formula	case	functional	remark	E − E_ref (ref.: bulk monoclinic P21/c with isolated H2O at 0 K) [meV per cation]
unsupported (010) nanosheet comprising 4 cationic layers of orthorhombic Pca21-Hf0.5Zr0.5O2	2 H2O adsorbed for every 27 Å² of each face, alternately stacked Hf and Zr planes, polar direction parallel to c	HSE06 on r2SCAN+rVV10 geometries	not checked against measurements	38.2